Calculated properties

formula  space group  case  method  mean density of states in a window of roughly ±0.4 eV centred on E_F [states/eV per atom]
orthorhombic Zr3IrN  Cmcm  -  MS0  0.566
orthorhombic NiAgCu2In8  C222  cobalt dopant on a copper site (Co_Cu) (next to 8 In and 2 Ni), substitution level 1/6  HISS  0.317
rhombohedral CaY3In8  R3m  -  BLYP  0.578
tetragonal CoPd3Zn4  P4/mmm  -  r2SCAN  0.384